Q: What does DFT (LDA) give for As4GaIn4Sb (I4mm, #107) (remark: doubtful: it relaxed to a cell whose proportions differ from the given one's by over 8%)?
A: The calculated band gap is 0.00 eV.

Q: What does PW91 give for As2Ga5P3 (R3m, #160) (ε_biax = -1.2% in the (0001) plane)?
A: The mean electron effective mass is 0.07 m_e.